Computed values

r2SCAN+rVV10//rev-vdW-DF2 gives *CH₃C(CH)O → *CH₃CCH + *O over Mo(110) (remark: not checked against measurements) a reaction energy (each species adsorbed separately) of -2.43 eV.
r2SCAN+rVV10 predicts that the etch step *RuO2 + *Cl → RuO2Cl(g) (the Ru is an adatom, and takes Cl from the terrace) on Ru(0001) with 6.0 Cl/nm² on the terrace (lateral cell area of 1.01 nm²) (remark: not checked against measurements; the open-shell product is less sure) has a reaction energy (to the separated products) of 4.15 eV, a desorption energy of the gaseous product of 3.71 eV and a desorption energy of the gaseous product (from its lowest adsorbed form found) of 4.24 eV.
ωB97M-V//r2SCAN+rVV10 gives the reaction GeH4 → GeH3* + H* (with the H going to the surface's O, opening one of the surface's Si-O bonds) on methylated amorphous SiO₂ with 2.8 Si-CH₃/nm² and 1.4 OH/nm² (model of SiOCH) (lateral cell area: 1.45 nm²) (remark: not checked against measurements; one patch of a glass that a learned potential made; the slab may have a lower form) a reaction energy (from the separated reactants to the adsorbed products, with the surface annealed) of 0.46 eV.